## interstitial C near the interface of SiO2 on the polar faces of 4H-SiC (model 3), 4.8 Å into the amorphous SiO2 from interface 1, the Si face, (0001), of 4H-SiC against SiO2, bonded to 1 O + 1 Si at charge +2, bonded to 1 O + 2 Si at charge -2
DFT (r2SCAN) results
remark: one site in one model; a metastable level in HSE06; includes a wider rearrangement of the stack; the defect moves or rebonds away from this site; its depth differs with its charge; the same calculation in HSE06 missed its lab check
(+2/+1) charge transition level above the VBM of 4H-SiC: 0.44 eV